Simulation summary

At the GGA-PBEsol level, AlBaGeH (P3m1) ((0001) plane strained biaxially by +1%) shows a bulk modulus B of 47 GPa.
At the LDA level, In₂LiRh (Fm-3m) shows a bulk modulus B of 118 GPa.
At the GGA-PBEsol level, rocksalt titanium monocarbide shows a bulk modulus B of 267 GPa. When it is measured, the bulk modulus is 242 GPa (NaCl structure, from elastic constants).
At the GGA-PBEsol level, CdF₆Pd (R-3) shows a bulk modulus B of 29 GPa.
According to GGA-PBEsol, As₂GaIn (P-4m2) has a bulk modulus B of 61 GPa.
According to r²SCAN, CHfNTi (P4/mmm) has a bulk modulus B of 269 GPa.
At the GGA-PBEsol level, Hg₄SSe₃ (P-43m) shows a bulk modulus B of 53 GPa.
According to GGA-PBEsol, zincblende mercuric telluride has a bulk modulus B of 43 GPa. When HgTe (F-43m) is measured, the bulk modulus is 42.3 GPa (zincblende).
At the PET-OMat-S (machine-learned potential) level, Mo₅Pt₂Ta (P-4m2) shows a bulk modulus B of 240 GPa.
At the GGA-PBEsol level, wurtzite CdTe (P63mc) (at 1.5 GPa) shows a bulk modulus B of 48 GPa. In experiments on CdTe (4-coordinated) at ambient pressure, the bulk modulus is 42 GPa.
According to GGA-PBEsol, CsCl-type CsI (Pm-3m) has a bulk modulus B of 13 GPa. When CsI (Pm-3m) is measured, the bulk modulus is 12.9 GPa (cesium chloride, single crystal, from stiffness constants).
According to PET-OMat-S (machine-learned potential), Al₂AsInP₂ (P3m1) has a bulk modulus B of 69 GPa.